DFT results

PtSnTiHfSe8 (P2/m, no. 10) | DFT-r2SCAN | density of states within about 0.4 eV of the Fermi level: 0.249 states/eV per atom